Formula; Functional; Remark; Result
gas-phase reaction [SiF2]2 → 2 SiF2; a collision-limit estimate on CCSD(T)//PBE0-D3(BJ); "not checked against measurements; at the collision or kT/h limit"; "log10 of an upper bound on the high-pressure rate constant in s⁻¹ at 200 °C 13.0; log10 of an upper bound on the high-pressure rate constant in s⁻¹ at 300 °C 13.1"
reaction TaCl5(C2H4)(g) + e⁻ → TaCl4(C2H4)⁺(g) + Cl(g) + 2e⁻; ωB97M-V//ωB97X-D3(BJ); not checked against measurements; thermodynamic energy threshold E_thr at 0 K 10.61 eV